Computed values

Q: What does r2SCAN give for V₄Zn [I4/mmm]?
A: The log moment slope with log volume is 3.88 and the hydrostatic bulk modulus is 134 GPa.